Computed values

When an O atom (in OH; bonded to H, and to 2 Cu of the surface) of reacted H2O2 (split into 2 × OH (on Cu)) on bare Cu(111) (coverage 1.14 per nm²) is calculated with RPBE ΔSCF on r²SCAN+rVV10 geometries (remark: not checked against measurements; other products may be lower), the core-level O 1s binding-energy shift (relative to O bonded to H and O in gaseous H2O2, after adding the adsorbate-free surface's work function) is -5.68 eV.
We ran ωB97M-V/SMD//B3LYP-D4 on the first transition state in the aqueous cleavage of the Ge-O bond of Ge(OH)3-OGeH3 (a cluster model of GeO2) by H2O2 (keeping its O-O bond) (3 further explicit waters, etchant at 1 mol/L, associative path; at this point: Ge-O forms) (remark: the vibrations don't confirm a saddle) and found that its Ge-O Wiberg bond order (bond to the leaving group) is 0.74, its intrinsic atomic orbital charge on the central Ge is 1.74 e, its intrinsic atomic orbital charge on the leaving O is -0.92 e and its Ge-O Wiberg bond order (forming bond) is 0.20.
When cyclo[CH(O)CH2CH2CHCHCH](ads) + O(ads) → cyclo[CCHCH(O)CH2CH2CH](ads) + OH(ads) on Ru(0001) is calculated with optB88-vdW//rev-vdW-DF2 (remark: the same calculation in rev-vdW-DF2 missed its lab check), the activation barrier from the separately adsorbed reactants is 1.73 eV.
We ran rev-vdW-DF2 on the reaction Ni(Me-amd)2(g) + SiH2I2(g) → NiSi(s) + 2 HMe-amd(g) + I2(g) (HMe-amd: N,N'-dimethylacetamidine, Me-amd: N,N'-dimethylacetamidinate) (remark: this method missed its lab check, putting depositions too far uphill) and found that its electronic reaction energy is -1.20 eV, its reaction free energy with each gas at 1 bar (200 °C) is -1.62 eV, its reaction free energy with each gas at 1 bar (300 °C) is -1.74 eV and its reaction free energy with each gas at 1 bar (400 °C) is -1.85 eV.
We ran transition-state theory on r²SCAN+rVV10 on the reaction [C5H9O2]* + MoCl5 → Cl* + [C5H9O2]MoCl4 at a full inhibitor layer of pivalic acid (bound by tBuCOOH + OH* → C5H9O2* + H2O; 2.8 per nm²) on a-SiO2 (4.1 OH/nm²) (A = 1.45 nm², P = 10 Pa) (remark: not checked against measurements; an unconfirmed saddle; one patch of a glass that a learned potential made; the slab has a lower form; with estimated vibrations) and found that its log10 of the net rate per site in s⁻¹, ignoring competing reactions (250 °C) is -2.5, its log10 of the net rate per site in s⁻¹, ignoring competing reactions (400 °C) is -2.1 and its log10 of the net rate per site in s⁻¹, ignoring competing reactions (550 °C) is -1.8.
When cleavage fracture on (110) planes in cubic PbS (lead monosulfide) (space group Fm-3m, #225) (both surfaces Pb–S terminated, initial interplanar distance 2.11 Å at the cleavage plane) is calculated with r2SCAN (remark: on a k-mesh that may miss the band edges), the calculated band gap (at a rigid opening of 0.15 Å) is 0.73 eV, the calculated band gap (at a rigid opening of 0.3 Å) is 0.74 eV, the calculated band gap (at a rigid opening of 0.45 Å) is 0.74 eV, the calculated band gap (at a rigid opening of 0.6 Å) is 0.74 eV, the calculated band gap (at a rigid opening of 0.64 Å) is 0.74 eV and the calculated band gap (at a rigid opening of 0.8 Å) is 0.74 eV.
We ran r²SCAN ΔSCF on r²SCAN+rVV10 geometries on an N atom (in C2H9N2Si; bonded to 2 H and Si) of the adsorbed product of the step N-SiH(NMe2)2* + NH3 → N-SiH(NH2)(NMe2)* + HNMe2 (earlier: SiH(NMe2)3 binds at N-H and loses NMe2 as HNMe2) on β-Si3N4(0001) surface with 6.0 NH2 and 6.0 NH groups per nm² (at a coverage of 0.67/nm²) (remark: not checked against measurements; the product may have lower forms) and found that its core-level N 1s binding-energy shift (relative to N bonded to 3 H in gaseous NH3) is -2.78 eV, its initial-state part of the N 1s shift (relative to N bonded to 3 H in gaseous NH3) is -0.70 eV and its final-state (screening) part of the N 1s shift (relative to N bonded to 3 H in gaseous NH3) is -2.08 eV.
When one Cr atom on a free-standing 1H-MoTe2 monolayer with a top-bottom Te vacancy pair at the closest possible separation is calculated with RPBE on r²SCAN+rVV10 geometries (remark: the same calculation in r2SCAN+rVV10 missed its lab check), the binding energy (at its deepest site, against the free atom, positive if bound) is 1.98 eV, the energy relative to the free atom (at the transition state for passing through) is -1.24 eV, the energy relative to an adatom on the pristine sheet (at its deepest site) is -1.32 eV and the energy relative to an adatom on the pristine sheet (at the transition state for passing through) is -0.59 eV.
We ran PBEsol on a kink in the close-packed type-B ledge, whose riser is a triangular microfacet, on the (111) surface of cubic Ir (iridium) (space group Fm-3m, #225) (kinked (13 15 7) surface without reconstruction, kink separation 9.5 Å, terraces of width 7.8 Å, 8-coordinate iridium atom counting bonds up to 3.25 Å) and found that its outward displacement from the bulk site (normal to the vicinal surface) is -0.10 Å, its mean change in its bond lengths from the bulk is -1.5 % and its centre of its occupied d states (relative to the Fermi level) is -3.06 eV.
We ran CCSD(T)//ωB97X-D3(BJ) on the gas-phase dissociative ionization e⁻ + Ru(CNMe) → Ru⁺ + CNMe + 2 e⁻ (CNMe: methyl isocyanide) (remark: not checked against measurements; a large triples correction; an atom's spin-orbit lowering may be too small) and found that its thermochemical threshold energy at 0 K is 8.98 eV.
When the reaction Si-C + HF → Si-F + H-C of one molecule with one Si-C bond in amorphous silicon oxycarbide with 9% C and no H (modelled as Si42C10O64) (at one 1.89 Å bond picked as typical, with the attacked Si bonded to 2 O and 2 C, and the leaving C to 4 Si at angles of 82°, 112° and 120° to the bond) is calculated with PBE0-D3(BJ) on r²SCAN+rVV10 geometries (remark: not checked against measurements; the glass is a bond-switching model), the energy of the molecule beside the bond before it reacts (relative to the free gas and the empty glass) is -0.27 eV.
We ran harmonic transition-state theory on RPBE//rev-vdW-DF2 on SiHBr3* dissociation to SiBr3* + H* over Si-terminated TiSi(210) (lattice constants b < c < a) (remark: it probably has a faster way to split) and found that its log10 of the forward rate constant in s⁻¹ (200 °C) is 12.6, its log10 of the forward rate constant in s⁻¹ (300 °C) is 12.6, its log10 of the forward rate constant in s⁻¹ (400 °C) is 12.6, its log10 of the backward rate constant in s⁻¹ (300 °C, per site at unit coverages) is 9.1 and its log10 of the reaction probability per collision from the gas (300 °C) is -0.7.